First-principles data

We ran r2SCAN meta-GGA on ZnSiPAs [Cc, no. 9] and found that its electron effective mass m* is 0.35 m₀. When Nb2VN3 [P-6m2, no. 187] is calculated with DFT (PBE), the near-Fermi-level density of states (DOS, window half-width ≈ 0.4 eV) is 0.176 states/eV per atom.